Computed values

According to vdW-DF2, BMe3 adsorbed on bare cubic TaN(100), distorted (0.65 intact molecules per nm²) (remark: the thin slab distorts; the surface is metastable, as it has a lower form) has a shortest bond from adsorbate B to surface N of 1.67 Å.